When CaPr3Ni4 (P-6m2) is calculated with r²SCAN, the shear modulus is 16 GPa and the Young's modulus is 42 GPa.

We ran HSE on GaAlSe3 (Cm) and found that its theoretical least direct gap is 2.14 eV.